Computed values

We ran PBEsol on Ti$_3$Cu$_4$Al$_2$ (11$\bar{2}$0) [P$\bar{3}$m1] (6.4 Å film) and found that its surface energy is 1.91 J/m².
When the (100) PrCo2Si2 surface [I4/mmm, tetragonal] (slab thickness = 3.9 Å) is calculated with r²SCAN (remark: doubtful: it includes the strain energy of another functional's geometry), the surface energy is 2.03 J/m².